| compound | symmetry | case | functional | WF [eV] |
|---|---|---|---|---|
| hexagonal Al2Ti | P6_3/mmc | (10-10) surface plane, 13.2 Å thick film | HSE06 | 4.06 |